hydroxylated monoclinic HfO2 (-111) facet with 2.3 terminal OH and 2.3 μ-OH groups per nm², C atom (bonded to 4 C; one of 2 alike) of intact adsorbed 2,2,6,6-tetramethyl-3,5-heptanedione (enol), adsorbed at an areal density of 0.57/nm² by r2SCAN on r2SCAN+rVV10 geometries (remark: at best metastable, as a reacted form is lower) → Bader charge of C (ground state) 0.07 e, Bader charge of C (with the core hole, counting its charge) -1.00 e, adsorbate's gain of Bader electrons with the core hole (which overstates the charge transfer) 0.09, range of the initial-state C 1s shifts over the like atoms (highest less lowest) 0.12 eV